Calculated properties

1. Fr2CdSnPo4 (space group Fddd, no. 70): r²SCAN+rVV10 total magnetic moment per atom 0.0 μB/atom
2. YMg2Se2I3 (space group C2/m, no. 12): HSE06+D3 total magnetic moment per atom 0.0 μB/atom
3. AuTeI3 (space group C2/m, no. 12): r²SCAN+rVV10 total magnetic moment per atom 0.0 μB/atom
4. SrBr (space group Fm-3m): DFT-PBE total magnetic moment per atom 0.0 μB/atom
5. Sr2LaTaO6 (space group R-3, no. 148): hybrid DFT (HSE06) total magnetic moment per atom 0.0 μB/atom
6. SrPbFeOsO6 (space group P1): DFT (r2SCAN) total magnetic moment per atom 0.0 μB/atom
7. ZrTa4N5 (space group R-3m, no. 166): DFT (r2SCAN) total magnetic moment per atom 0.0 μB/atom
8. CsNiCl3 (space group P63/mmc): r²SCAN+U total magnetic moment per atom 0.0 μB/atom